A neutral missing N atom (3-fold site) in HPN2 (#19) (32-atom simulation cell) was studied in GGA-PBEsol, where its calculated widest gap near the Fermi level equals 2.193 eV and its calculated gap between filled and empty levels equals 0.495 eV.

Within HSE, Se at the Sb position in K2AgSb (#63) (doped with 8.33% selenium) is found to have a calculated widest gap near the Fermi level of 1.628 eV and a calculated gap between filled and empty levels of 0.000 eV.